DFT results

## a single Ta adatom at an A step (with a square microfacet) of Ir(111)
PBEsol results
remark: the same calculation in r2SCAN+rVV10 missed its lab check on metal adatoms
E_ads(step foot) relative to the gas-phase atom (negative = exothermic): -10.466 eV

## hafnium(IV) silicate (space group #141), substitutional Cu impurity at the Hf site, charge +1, spin 2, about C1 symmetry, nucleus: O with 1 Si at 1.71 Å and 1 Hf at 2.39 Å, 2.45 Å from the atom with the most spin
HSE06 results
remark: a lower, rearranged state exists
¹⁷O isotropic hyperfine coupling constant: -13.5 MHz
electron–nuclear dipolar coupling constant T for ¹⁷O (A∥ = A_iso + 2T): -32.0 MHz
nuclear quadrupole coupling constant of ¹⁷O: -14.0 MHz
quadrupole asymmetry parameter: 0.38
N↑ − N↓ in the atom's Voronoi cell: 0.871 electrons
s-projected spin magnetization within the atom's PAW sphere: 0.013 electrons

## the W adatom on Si-terminated C11b WSi2(112), top atoms shifted to the lowest form found in the cut's own cell
RPBE + transition-state theory with r²SCAN vibrations results
remark: the same calculation in r2SCAN missed its lab check on pure metals' adatoms; its lowest form is W on Si's site plus Si adatom; a lower path may exist; may depend on the cell's size; uses lower magnetic states in which it wasn't relaxed; this form of the face wouldn't be stable in equilibrium; may not be converged with the cell's size
log10 surface mass diffusivity δD [cm³/s], stoichiometric crystal, [11-1] direction, 100 °C: -55.8
log10 surface mass diffusivity δD [cm³/s], stoichiometric crystal, [11-1] direction, 300 °C: -38.9
log10 surface mass diffusivity δD [cm³/s], stoichiometric crystal, [11-1] direction, 400 °C: -34.2

## amorphous In-Ga-Zn oxide (In:Ga:Zn = 2:1:2), In atom (with a share of the trapped electrons; neighbours O at 2.18 and 2.19 Å; nearest metal Zn at 3.06 Å; 3.56 Å from the defect) at interstitial H (charge -1; as a hydroxyl; nearest metals Zn at 2.4 Å, In at 2.5 Å, Zn at 2.6 Å, Zn at 3.0 Å and In at 3.0 Å)
r²SCAN ΔSCF results
remark: not checked against measurements; a learned potential made the glass; it may ionize in a larger cell; metals trap two of the electrons, and in HSE06 such forms are almost never as stable as charge +1; includes a lasting rearrangement of the glass; without the cell's charged background, about 0.2 eV higher per unit of positive charge
In 3d core-level shift (CLS) from the mean In binding energy in the pristine film: -0.54 eV

## regular Ga–O bond, near-interface, Al₂O₃ on In₀.₅Ga₀.₅As(110), 0.0 Å into the amorphous Al2O3 from interface 1, the upper (110) face of In0.5Ga0.5As against Al2O3, total charge 0, reaction: Ga-O + H2 → Ga-H + H-O
HISS + transition-state theory with a kT/h prefactor results
remark: one path at one site in one model; not checked against measurements
common logarithm of the forward rate coefficient in s⁻¹, with zero-point correction, at 125 °C: 4.9
common logarithm of the forward rate coefficient in s⁻¹, with zero-point correction, at 400 °C: 8.4
zero-point-corrected log10 of the reverse reaction rate in s⁻¹ at 125 °C: 9.1
zero-point-corrected log10 of the reverse reaction rate in s⁻¹ at 400 °C: 10.9

## oxygen interstitial near the heterointerface of an amorphous Al₂O₃ film on amorphous InGa₃Zn₂O₈, 4.4 Å into the amorphous InGa3Zn2O8 from interface 1, bonded to 1 In + 2 O at charge +2, bonded to 1 Ga + 1 In + 1 Zn at charge -2
r2SCAN results
remark: one site in one model; the defect moves or rebonds away from this site; its depth differs with its charge; the same calculation in HSE06 missed its lab check
U_eff = E(q+1) + E(q−1) − 2E(q) at q = 0: 0.56 eV
U_eff = E(q+1) + E(q−1) − 2E(q) at q = -1: -0.35 eV

## cobalt metal (space group #194), under a constant hydrostatic pressure of 8 GPa, in shear on (0001) along [1-100], other stresses relaxed, stress and strain counted from the hydrostatic state
PBEsol results
relative volume change at 1.4% shear strain: 0.0 %
relative volume change at 3.5% shear strain: 0.0 %
relative volume change at 7% shear strain: 0.2 %
relative volume change at 8.8% shear strain: 0.3 %
relative volume change at 9.6% shear strain: 0.4 %
relative volume change at 10.5% shear strain: 0.5 %

## ζ-diniobium pentoxide, substitutional Sr impurity at the Nb site
r²SCAN with HSE06 band edges results
remark: a further charge may be stable
most positive stable charge state: 3 e
q_min (lowest stable charge state): -3 e

## SH/H-terminated Ge(100)-(2×1) (one of each per dimer, all SH on the same side of the dimer row), Hf atom (in Cl3Hf; bonded to 3 Cl, and to 2 S of the surface) of the adsorbed product of the step S-H* + HfCl4 → S-HfCl3* + HCl, coverage 0.78 per nm²
HSE06 ΔSCF on r²SCAN+rVV10 geometries results
remark: its lab check passed, but had no case like this; its calibration, in a metal, may not carry over; the product may have lower forms; less sure, as electrons probably drifted into a level that the hole pulls down; less sure for a transition metal in a compound
BE(Hf 4f7/2) relative to E_vac of the surface prior to adsorption (single-line experimental calibration): 21.75 eV

## amorphous Ta₅₀N₃₂O₁₈ with one added V atom, relaxed from the largest voids, mean over sites
PBEsol on r²SCAN geometries results
remark: the same calculation in r2SCAN missed its lab check; a learned potential made the glass; other atoms move most in some hops; some hops don't start from their lowest state; single hops understate the barrier to diffusion
lowest single-hop migration barrier: 0.98 eV

## H interstitial in amorphous In-Sn-O (In:Sn = 5:1), charge +1, as a hydroxyl whose O is bonded to In at 2.12 Å, In at 2.19 Å, In at 2.63 Å, with the next O 1.51 Å from H
r2SCAN results
remark: a learned potential made the glass; this method's wavenumbers just missed their lab check
ν_O-H (harmonic): 2607 cm-1
O–H bond length: 1.021 Å
Bader charge of the hydrogen atom: 0.63 e

## amorphous In-Ga-Zn-O (In:Ga:Zn = 10:1:1), hydroxyl's O at interstitial H (charge +1)
LAK on r²SCAN geometries results
remark: such values missed their lab check; a learned potential made the glass; some sites aren't minima in HSE06; some sites include a lasting rearrangement of the glass
absolute value of C_Q(¹⁷O), averaged over 28 sites: 5.70 MHz
lowest absolute value of C_Q(¹⁷O) across 28 sites: 3.58 MHz
maximum absolute nuclear quadrupole coupling constant C_Q of oxygen-17 among 28 sites: 7.28 MHz
¹⁷O NQCC (C_Q) magnitude scatter (1σ, N = 28 sites): 1.09 MHz
magnitude of the ¹⁷O quadrupole coupling constant C_Q (e²qQ/h), mean of 6 sites bonded to 2 In: 6.31 MHz
average absolute ¹⁷O quadrupole coupling constant C_Q for the 7 sites where O is bonded to 2 In and 1 Zn: 5.67 MHz

## OH/H-terminated Si(100)-(2×1) (one of each per dimer, all OH on the same side of the dimer row), band of the Si-O stretch of OH bonded to Si (one mode per cell) at the reacting site after the step O-H* + MoO2Cl2 → O-MoO2Cl* + HCl, 1.2 nm² cell
rev-vdW-DF2 results
remark: the product may have lower forms
ν̃_harm: 773 cm-1

## baddeleyite-type hafnium(IV) oxide, substitutional Sc impurity at the Hf site complexed with a substitutional Sn impurity at the Hf site, charge 0, spin 1/2, about C1 symmetry, nucleus: Sc with 7 O at 2.05 to 2.34 Å, part of the defect, 2.19 Å from the atom with the most spin
HSE06 results
remark: transition-metal guests' couplings missed their lab check
⁴⁵Sc principal hyperfine coupling constant (smallest in magnitude): -11.7 MHz
principal ⁴⁵Sc hyperfine coupling constant (second largest in magnitude): -12.1 MHz
scandium-45 principal hyperfine parameter of greatest magnitude: -12.8 MHz
core spin-polarisation part of the isotropic HFCC of scandium-45: 1.34 MHz

## acid dissociation [AsO₂(C₂H₃O₂)(OH)]⁻ ⇌ [AsO₃(C₂H₃O₂)]²⁻ + H⁺ in aqueous solution, ligand, in any protonation state: acetate
LC-ωPBE-D3(BJ)/SMD//B3LYP-D4 with no outer waters and a literature proton hydration energy results
remark: the same calculation in ωB97M-V/SMD missed its lab check; the method's mean absolute error on like measurements is 4.1 log units
ionisation constant pKa at 25 °C: 13.5

## reaction MoH2Cp2* → MoH2(Cp)* + (Cp)* on Si-terminated tetragonal MoSi2(112) precovered with 4.8 CH3 per nm², 1.65 nm² cell
RPBE//rev-vdW-DF2 results
remark: the surface itself rearranges; the layer rearranges into a higher form than its reference, and a lower one may exist; DFT didn't follow the whole path; it binds differently on the clean surface; the clean surface's value is doubtful
TS energy shift, covered minus clean surface, gas-referenced: 3.59 eV

## HF adsorbed on Al-terminated D023-ZrAl3(110)
r²SCAN+rVV10//rev-vdW-DF2 results
remark: the same calculation in rev-vdW-DF2 missed its lab check; some starts fell apart, so it may be short-lived
adsorbate binding energy (negative = attractive): -0.31 eV

## clean InP(110), band of the symmetric C-H stretch of CH3 bonded to N (one mode per cell) at the reacting site after the step SiMe3(NMe2) → SiMe3* + NMe2*, 1.5 nm² cell
r²SCAN+rVV10 results
remark: the product may have lower forms
ν̃_harm: 2895 cm-1
0→1 transition wavenumber (Morse oscillator estimate): 2763 cm-1
harmonic frequency ω of the deuterated analog (D for H): 2080 cm-1

## ScF₃(100) at its fivefold site, ligand transfer F* + SiCl(CH3)3 → Cl* + SiF(CH3)3, which hands Cl to a top Sc atom (originally bonded to 5 F), 1.62 nm² cell
RPBE//r²SCAN+rVV10 results
remark: not checked against measurements
reactant adsorption energy before reaction (negative means binding): -0.03 eV
energy of reaction between the separated reactants and the separated products: -0.02 eV
final-state energy before desorption, relative to the separated reactants: 0.02 eV
ΔE_des of the gaseous product: -0.04 eV

## hydroxylated anatase TiO₂(001) surface (4.7 terminal OH/nm²), surface O atom (bonded to Ti; accepting an H bond from N, accepting an H bond from O; 0.3 Å below the adsorbate-free surface's top heavy atom) beside reacted Zr(NMe2)4 (turned into C8H26N4Zr (with H2 from the slab, on O)), coverage 0.78 per nm²
r²SCAN+rVV10 results
remark: the real surface's full reconstruction is left out; other products may be lower
bond length d(O-Ti): 1.69 Å
hydrogen-bond distance to the H of the donor O–H group: 1.42 Å
hydrogen-bond distance to the H of the donor N–H group: 1.82 Å

## near-interface V_As plus H for Al₂O₃ on Ga-terminated GaAs(001), 1.7 Å into the GaAs from interface 1, the upper cation-terminated (001) face of GaAs against Al2O3
HISS results
remark: one site in one model; the passivant doesn't stay bonded at the defect; includes a wider rearrangement of the stack; its depth differs with its charge; the same calculation in HSE06 missed its lab check
+2/0 CTL relative to the GaAs VBM: 0.55 eV

## C-type yttrium sesquioxide, H in an interstitial position, net spin 1 μB at charge 0 and 0 μB at charge -1, in a metastable form at charge 0
DD-r²SCAN results
remark: one charge is never the lowest (negative U); such values missed their lab check
ΔE_rel at q = 0, initial geometry q = -1: 1.41 eV
Huang–Rhys factor S for relaxation in charge state 0 from the geometry of charge state -1: 39
effective mode energy in charge state 0, one-dimensional 0/-1 configuration coordinate: 32 meV
ΔE_rel at q = -1, initial geometry q = 0: 1.62 eV
Huang–Rhys factor S for relaxation in charge state -1 from the geometry of charge state 0: 42
effective mode energy in charge state -1, one-dimensional 0/-1 configuration coordinate: 35 meV

## carborundum (space group #216), substitutional O on the C site at the C-core 90° Shockley partial, Burgers vector 1/6⟨112⟩, line along ⟨110⟩, glide plane (111), core structure: glide set, with the double-period reconstruction, one defect per 12.3 Å of line
HSE06 on r²SCAN geometries results
remark: the same calculation in r2SCAN missed its lab check in Si
Eb to the dislocation (Eb > 0 attractive), EF − E_VBM = 0.55 eV: 0.62 eV
Eb to the dislocation (Eb > 0 attractive), EF − E_VBM = 2.23 eV: 3.59 eV

## bare Ru(0001) surface, band of the antisymmetric C-H stretch of CH3 bonded to three Ru (2 modes per cell) at the reacting site after the step NMe2* → NMe* + CH3* (earlier: NMe2 is adsorbed alone), 1.0 nm² cell
PBEsol results
remark: such values missed their lab check in r2SCAN+rVV10; the product may have lower forms
intensity-weighted mean harmonic frequency: 2714 cm-1